Simulation summary

Within HISS, YScAs₂O₈ (I-4m2, No. 119) is found to have a volume of 12 Å³ per atom. Within DFT (PBEsol), NbZnIn₂ (P4/mmm, No. 123) (remark: without LO-TO splitting) is found to have a highest zone-center phonon of 208 cm⁻¹. anti-ReO3 copper nitride (+2.4% biaxial strain parallel to (110), zero out-of-plane strain) was studied in PBEsol+U, where its lowest optical phonon at the zone centre (negative if imaginary) equals 86.61 cm⁻¹. Cd₂HgCu₂S₅ (R3m, No. 160) was studied in MACE-MPA-0 (machine-learned potential), where its formation energy equals -0.3 eV per atom. Y₂CrN (R-3m, No. 166) (+3% biaxial strain parallel to (0001), zero out-of-plane strain) was studied in HSE06 hybrid DFT, where its calculated band gap equals 0.0 eV. Within PET-MAD-S 1.6 (machine-learned potential), SnCdS₂ (P3m1, No. 156) is found to have a volume of 26 Å³ per atom. Within HSE06 hybrid DFT, CuSn2 (Fm-3m) (remark: doubtful) is found to have a density of states within about 0.2 eV of the Fermi level of 0.463 states/eV per atom and a mean Fermi velocity of 11.54 10⁵ m/s. Within HSE06+D3, Te₂AsPI₂ (Pm, No. 6) is found to have a volume of 31 Å³ per atom. La2Zn2AlGa (Cm) was studied in HSE06 hybrid DFT, where its formation energy equals -0.6 eV per atom. Within DFT (PBEsol), TiTa₅C₆ (P-3m1, No. 164) is found to have a lowest optical phonon at the zone centre (negative if imaginary) of 80.21 cm⁻¹, a resistivity from phonons at 300 K (in the basal plane) of 16.99 μΩ cm, a resistivity from phonons at 300 K (along c) of 17.45 μΩ cm, an electron-phonon coupling constant λ of 0.662 and an electrons' mean free path at 300 K of 4.987 nm. Within HSE06 hybrid DFT, MnGa₂S₄ (manganese thiogallate) (I-4, No. 82) ((001) in-plane biaxial strain of +3%) is found to have a largest spin moment on one atom of 4.519 μB, an energy relative to the unstrained cell of 5.815 meV/atom and a mean in-plane stress, positive in tension of 1.361 GPa. Within DFT-LDA, Ta₂CrCu (Fm-3m, No. 225) is found to have a lowest optical phonon at the zone centre (negative if imaginary) of 146.4 cm⁻¹. SnHfSi₂O₇ (C2, No. 5) was studied in DFT (PBEsol), where its volume equals 13 Å³ per atom. Within HSE06 hybrid DFT, Cu₂In₄SbPTe₄ (C222, No. 21) is found to have a calculated band gap of 0.7 eV. Within HSE06 hybrid DFT, Sc₆PdAuIn₄ (I4/mmm, No. 139) is found to have a calculated band gap of 0.0 eV. Within r2SCAN meta-GGA, YMoO4 (C2/c) is found to have a formation energy of -2.9 eV per atom. BeCdSn₂SbAs₃ (Cm, No. 8) ((001) in-plane biaxial strain of -2.4%) was studied in r2SCAN meta-GGA, where its lattice constant a equals 8.304 Å, its lattice constant b equals 8.312 Å, its lattice constant c equals 7.262 Å, its density equals 5.659 g/cm³, its mean distance to the nearest neighbour equals 2.412 Å and its shortest distance from Sb to its first shell of neighbours equals 2.433 Å. IrAl₅ (Pmmm, No. 47) ((010) in-plane biaxial strain of +0.8%) was studied in optB88-vdW, where its density of states within about 0.2 eV of the Fermi level equals 0.358 states/eV per atom. Within WC, Sr2PdCuAs2 (P-6m2) is found to have a formation energy of -0.9 eV per atom. MoNb6Pd (I4/mmm) was studied in DFT (PBEsol), where its density of states within about 0.2 eV of the Fermi level equals 0.778 states/eV per atom, its shear modulus (Hill average) equals 65.42 GPa, its Young's modulus (Hill average) equals 177.2 GPa, its elastic constant C11 equals 299.8 GPa, its elastic constant C12 equals 165.8 GPa and its elastic constant C13 equals 149.1 GPa. Within PET-OMat-S (machine-learned potential), NiAlSn (F-43m, No. 216) is found to have a volume of 18 Å³ per atom. Ti₂Pt₂S₃Se₅ (Pm, No. 6) was studied in SCAN+rVV10 (remark: doubtful: it includes the strain energy of another functional's geometry), where its formation energy equals -0.9 eV per atom. Within MN12-SX, Na₂PtSe₂ (Cmc2₁, No. 36) (ε_[010] = +2.4%, uniaxial) is found to have a calculated smallest direct gap of 2.568 eV. MgLuCuP₂ (P3m1, No. 156) was studied in HSE06 hybrid DFT, where its electron effective mass equals 0.39 electron masses. Within DFT (PBEsol), PdNiSi (P4₂/mmc, No. 131) is found to have a resistivity times mean free path, ρλ (in the basal plane) of 14.78 10⁻¹⁶ Ω m², a resistivity times mean free path, ρλ (along c) of 6.636 10⁻¹⁶ Ω m², a Poisson's ratio (Hill average) of 0.359, a longitudinal speed of sound in a polycrystal of 5.748 km/s, a transverse speed of sound in a polycrystal of 2.694 km/s and an elastic Debye temperature of 377.6 K. Within DFT (PBEsol), Ti4WIr3 (I4/mmm) is found to have a phonon-limited resistivity at 300 K of 28 μΩ cm. Within PBE0, Ca₂GeO₄ (calcium orthogermanate) (Ama2, No. 40) is found to have a calculated smallest direct gap of 6.004 eV. RbCaH₃ (rubidium calcium hydride) (Pm-3m, No. 221) was studied in DFT (PBEsol) (remark: without LO-TO splitting), where its highest zone-center phonon equals 1135 cm⁻¹. Within MACE-MPA-0 (machine-learned potential), WNbMo₃ (R3m, No. 160) is found to have a shear modulus (Hill average) of 118.6 GPa, a Young's modulus (Hill average) of 316.2 GPa, an elastic constant C11 of 466.9 GPa, an elastic constant C12 of 229.5 GPa, an elastic constant C13 of 255.6 GPa and an elastic constant C33 of 430.9 GPa. Within rSCAN, NbMn₄Cd (F-43m, No. 216) (at the lattice parameters of NbMn₄In) is found to have a density of states within about 0.2 eV of the Fermi level of 0.460 states/eV per atom, a spin polarisation near the Fermi level of 18.33 % and a largest spin moment on one atom of 3.732 μB. Within HSE06+D3, HfCl₄ (hafnium tetrachloride) (I-42m, No. 121) (remark: without LO-TO splitting) is found to have a highest zone-center phonon of 388 cm⁻¹. NiAlIn (F-43m, No. 216) was studied in HISS, where its highest zone-centre vibration of the computed cell equals 255.6 cm⁻¹ and its energy of mixing from NiIn2 and NiAl2 in the Fm-3m structure equals 65.57 meV/atom.